Q: What does r²SCAN+rVV10 give for RaIn2I8 (space group C2/m)?
A: The E above hull is 51 meV/atom, the E_coh is 2.65 eV per atom, the mass per unit volume is 4.70 g/cc and the formation energy per atom including spin-orbit coupling is -0.946 eV per atom.

Task: estimate the r²SCAN shifted to the HSE06 gap result for Na3Pa2TaN6 (space group C2/m).
Answer: direct optical absorption onset E_onset at 1 μm⁻¹ 3.07 eV, calculated offset of the absorption onset above the band gap 0.44 eV, direct optical absorption onset E_onset at 10 μm⁻¹ 3.38 eV, optical absorption coefficient for vertical transitions at a wavelength of 589 nm 0.00 per μm and maximum theoretical PV efficiency for a 0.5-micrometer-thick absorber (direct absorption only) 3.4 %

Task: estimate the HSE06 result for RhAsS4 (space group C2/m).
Answer: calculated E_g^dir 1.67 eV and calculated SOC-corrected band gap 1.42 eV

Q: What does r²SCAN+rVV10 shifted to the HSE06 gap give for Cs4RhO4 (space group I4/m)?
A: The ordinary index n_o at 589 nm (E ⊥ c) is 2.25 and the refractive index n_c at 589 nm is 1.90.

Task: estimate the r²SCAN result for Ca2Pt2Sn (space group C2/c).
Answer: Ca-3d N(E_F) per eV per Ca atom 0.33, Pt-5d N(E_F) per eV per Pt atom 0.28, Sn-5s N(E_F) per eV per Sn atom 0.032 and Sn-5p N(E_F) per eV per Sn atom 0.76

Task: estimate the r²SCAN result for TaPt6Al (space group P4/mmm).
Answer: total DOS at the Fermi energy calculated with SOC 0.16 per eV per atom and E_coh with spin-orbit coupling 5.99 eV per atom

Task: estimate the r²SCAN result for GdVOSe2 (space group C2/m).
Answer: electric field gradient (EFG) V_zz at gadolinium nuclei 17.9 ×10²¹ V/m², asymmetry parameter of the electric field gradient at Gd 0.35, abs(C_Q) for Gd 549 MHz, highest ν_NQR(Gd) 280 MHz, electric field gradient (EFG) V_zz at oxygen nuclei -2.18 ×10²¹ V/m² and asymmetry parameter of the electric field gradient at O 0.56

Task: estimate the r²SCAN result for CuCrHfSe4 (space group Imma).
Answer: dE_g/dP -34.7 meV/GPa, calculated volume deformation potential of the band gap a_V 2.66 eV, calculated V(∂E_g^dir/∂V) 2.66 eV, normalized volume derivative of the magnetic moment, (V/M)(dM/dV) 0.52 and inverse volume compressibility 76.7 GPa

Task: estimate the r²SCAN result for Co2AlSi (space group P4/mmm).
Answer: elastic constant C11 404 GPa, elastic constant C12 101 GPa, elastic constant C13 156 GPa, elastic constant C33 338 GPa, elastic constant C44 150 GPa and elastic constant C66 97.4 GPa

Q: What does r²SCAN+rVV10 give for FeWTe2 (space group P3m1)?
A: The number of electrons in occupied 5p states per Te atom is 4.2 and the centre of gravity of the occupied Te 5p states with respect to the Fermi energy is -3.70 eV.

Task: estimate the r²SCAN+rVV10 shifted to the HSE06 gap result for Rb2LiSbCl6 (space group Fm-3m).
Answer: direct optical absorption onset E_onset at 10 μm⁻¹ 4.21 eV, optical absorption coefficient for vertical transitions at a wavelength of 589 nm 0.00 per μm and maximum theoretical PV efficiency for a 0.5-micrometer-thick absorber (direct absorption only) 0.0 %

Task: estimate the r²SCAN+rVV10 result for BaAmCl6 (space group R-3).
Answer: effective mass of conduction electrons within the a–b plane 7.9 m_e and electron effective mass along the c axis 37 m_e

Task: estimate the r²SCAN result for Zr3MnNi8 (space group R3m).
Answer: worst-axis ρ_0λ 28.4 ×10⁻¹⁶ Ω m² and current spin polarization 11 %

Q: What does r²SCAN give for PtAgSn2 (space group P-3m1)?
A: The CIELAB lightness L* is 87, the redness (a*) is -1, the b* is 4 and the CIE 1976 a,b chroma is 4.

Q: What does r²SCAN give for SrYMg2 (space group P4/mmm)?
A: The modulus of rigidity is 17.6 GPa, the elastic modulus is 44.2 GPa, the Poisson coefficient is 0.25, the mass per unit volume is 2.93 g/cc, the inverse volume compressibility is 30.1 GPa and the universal anisotropy index (5G_V/G_R + K_V/K_R − 6) is 2.4.

Task: estimate the r²SCAN result for IrAuIn4 (space group P4/mmm).
Answer: ε″ (interband, 0.5 eV) 62, ε″ (interband, 0.75 eV) 34, ε″ (interband, 1 eV) 26, ε″ (interband, 1.25 eV) 17, ε″ (interband, 1.5 eV) 12 and ε″ (interband, 2 eV) 7.9

Q: What does r²SCAN give for Sc3SiN (space group P4/mbm)?
A: The ΔE_f is -1.25 eV per atom.

Task: estimate the r²SCAN shifted to the HSE06 gap result for Ba2Zn2O2TeSe (space group P3m1).
Answer: long-wavelength refractive index 2.27, high-frequency dielectric constant 5.16, real refractive index (589 nm) 2.41, long-wavelength birefringence 0.212, Δn(589 nm) 0.291 and direct optical absorption onset E_onset at 1 μm⁻¹ 3.02 eV

Q: What does r²SCAN give for BaRuN3 (space group Cmcm)?
A: The mean Bader effective charge Q_B of Ba is 1.49 e, the mean Bader effective charge Q_B of Ru is 0.99 e and the mean Bader effective charge Q_B of N is -0.83 e.

Task: estimate the r²SCAN+rVV10 result for Ca2ZnSbP (space group P21/m).
Answer: Pugh's ratio B/G 1.86, longitudinal wave speed c_L 4.33 km/s, shear sound velocity 2.42 km/s, average acoustic velocity 2.70 km/s, characteristic Debye temperature Θ 270 K and minimum phonon thermal conductivity 0.58 W m⁻¹ K⁻¹

Task: estimate the r²SCAN result for Sc2PdAu (space group Fm-3m).
Answer: ΔE_f -0.88 eV per atom

Task: estimate the r²SCAN+rVV10 result for InGaSe3 (space group C2/m).
Answer: first-neighbor distance r(Ga–Se) 2.36 Å and first-neighbor distance r(In–Se) 2.64 Å

Q: What does r²SCAN give for Ta6PtIn (space group Pm-3)?
A: The mean Bader basin volume V_Bader of Ta is 16.7 Å3, the mean Bader basin volume V_Bader of Pt is 23.2 Å3 and the mean Bader basin volume V_Bader of In is 19.3 Å3.

Q: What does r²SCAN give for ZrCuGa5 (space group P4/mmm) (remark: metallic, and in good metals electrons carry most of the heat)?
A: The electronic thermal conductivity at 300 K from the Wiedemann–Franz law (PBEsol) is 23 W m⁻¹ K⁻¹, the Pugh's ratio B/G is 2.90, the longitudinal wave speed c_L is 4.48 km/s, the shear sound velocity is 2.18 km/s, the average acoustic velocity is 2.45 km/s, the characteristic Debye temperature Θ is 285 K and the minimum phonon thermal conductivity is 0.75 W m⁻¹ K⁻¹.